{"formula": "m-zirconium oxide", "case": "F_i–Nb_Zr pair, charge -2, spin 1, about C1 symmetry, nucleus: Zr with 7 O at 2.08 to 2.25 Å, 3.51 Å from the atom with the most spin", "xc": "r2SCAN on HSE06 geometries", "remark": "not checked against measurements", "quadrupolar coupling constant of ⁹¹Zr [MHz]": -17.4}